Q: What does r2SCAN meta-GGA give for an O atom (bonded to 1 Ga and 2 Zn; 2.56 Å from the defect) at an O vacancy (charge 0; the missing O was bonded to 1 In, 1 Ga and 2 Zn; nearest metals Ga at 1.8 Å, In at 2.3 Å, Zn at 2.5 Å, Zn at 2.5 Å and Zn at 3.2 Å) in amorphous InGaZnO4 (remark: such values missed their lab check; a learned potential made the glass)?
A: The C_Q(¹⁷O) is 4.54 MHz and the asymmetry ηQ of the quadrupole coupling tensor is 0.14.

Task: estimate the LC-ωPBE-D3(BJ)/SMD//B3LYP-D4 result for the aqueous cleavage of the Si-O bond of SiH(OH)2-OSiH3 (a cluster model of hydrogen silsesquioxane) by water (helped by H3PO4) (associative pathway, 3 additional explicit waters, etchant concentration 1 mol/L) (remark: this method missed its lab check; the change with temperature is unreliable).
Answer: decadic logarithm of the Eyring–Polanyi rate per bond in s⁻¹ at 80 °C with etchant at 1 mol dm⁻³ -0.5 and decadic logarithm of the Eyring–Polanyi rate per bond in s⁻¹ at 160 °C with etchant at 1 mol dm⁻³ -0.1